DFT results

1. TaW2Mo8 (C2/m), (001) surface, 5.9 Å film: r2SCAN meta-GGA mean distance to the nearest neighbour 2.580 Å, distance between the film's outermost nuclei 5.069 Å, shortest distance between two atoms 2.533 Å
2. LaIrGe(001) surface (P213, No. 198), 12.9 Å thick: r2SCAN meta-GGA surface energy 1.3 J/m2
3. Ca2Pd2Ga(010) surface (C2/c, No. 15), 8.5 Å thick: r2SCAN meta-GGA surface energy 1.1 J/m2
4. InSnSb(11-20) surface (P3m1, No. 156), 8.6 Å thick: DFT-LDA work function 4.4 eV
5. NiCu (P63/mmc), neutral Ni vacancy, 36-atom cell, Cu-rich: r²SCAN+rVV10 (remark: doubtful: it includes the strain energy of another functional's geometry) defect formation energy 1.5 eV
6. K5H4F (Immm, No. 71): PET-MAD-S 1.6 (machine-learned potential) bulk modulus 17 GPa
7. PdSe6I2 (P-1), sheet, 2 layers: r²SCAN+D3(BJ)-ATM mean electron mass 2.05 m_e
8. Ba2IrAuGe (P4/nmm, No. 129): DFT (PBEsol) shear modulus (Hill average) 15.33 GPa, Young's modulus (Hill average) 40.62 GPa, elastic constant C11 87.21 GPa, elastic constant C12 36.25 GPa, elastic constant C13 22.20 GPa, elastic constant C33 41.54 GPa
9. Y5Hf3N8 (R-3m, No. 166), neutral Y monovacancy (site 1 of 3), calculated in a cell of 32 atoms: WC density of states within about 0.4 eV of the Fermi level 0.132 states/eV per atom
10. La3Ag5Zn6 (C2/m, No. 12): MVS density of states within about 0.4 eV of the Fermi level 0.593 states/eV per atom
11. ZrP2O6F2, Cl atom occupying a F lattice site in a sheet, 1/6 substitution: HSE06 hybrid DFT (remark: doubtful) ionization energy 9.0 eV
12. hexagonal dichromium nitride, Al atom occupying a Cr lattice site, 1/18 substitution: N12 substitution energy 0.1 eV
13. ZrS (P4/nmm), (100) surface, 5.4 Å film: MS1 (remark: doubtful: the cell's symmetry or starting geometry may have kept it from a lower structure) work function 3.4 eV
14. ordered W0.4Mo0.6Se2, free-standing 2D crystal: r2SCAN meta-GGA lattice constant a 3.318 Å, lattice constant b 28.74 Å, height between the outermost atoms 3.317 Å
15. ordered RuGe0.25Si0.75(110) surface (P4/mmm, No. 123), 10.4 Å thick: r2SCAN meta-GGA surface energy 1.6 J/m2
16. Sc2TaNbGe2, (001) slab, ca. 15 Å thick, outermost scandium exchanged for hafnium: optB86b-vdW work function 3.3 eV
17. ZnTe (F-43m), Be substituting for Zn, 1 in 16: DFT (PBEsol) substitution energy 0.2 eV
18. BaSbGaS4 (P21/m, No. 11), Br atom occupying a S lattice site (site 1 of 3), 1/16 substitution: DFT (PBEsol) calculated widest gap near the Fermi level 1.827 eV, calculated gap between filled and empty levels 0.000 eV
19. GaAl4AsSb4 (R3m): HISS+SOC calculated widest gap near the Fermi level 0.496 eV, calculated gap between filled and empty levels 0.496 eV
20. RuPtZnAl(110) surface (F-43m, No. 216), 17.0 Å thick: TM (remark: doubtful: it includes the strain energy of another functional's geometry) surface energy 2.4 J/m2
21. RuPtNi2 (I-4m2), (100) surface, 7.3 Å film: DFT-LDA (remark: doubtful: it includes the strain energy of another functional's geometry) surface energy 2.9 J/m2
22. PbClBr(110) surface (Pnma, No. 62), 3.9 Å thick: DFT (PBEsol) surface energy 0.2 J/m2
23. PdTl2Cl6(110) surface (Fm-3m, No. 225), 13.7 Å thick: HSE06 hybrid DFT surface energy 0.1 J/m2
24. TiNbGe2Si2 (C2): rev-vdW-DF2 (remark: doubtful: it includes the strain energy of another functional's geometry) energy of formation -0.5 eV/atom